Simulation summary

initially clean Al(110) with 6.7 Br atoms added per nm², recoil ejection of Al from the surface, kick along the outward normal to the Al atom, which has 7 Al-Al and 2 Al-Br bonds to the surface and lies 2.24 Å below the highest atom, 0.90 nm² cell at 0 K | r2SCAN molecular dynamics (remark: this method missed its lab check on differences between elements' cohesive energies; it passes close to another atom) | recoil ejection threshold for Al leaving as AlBr₂: 9.29 eV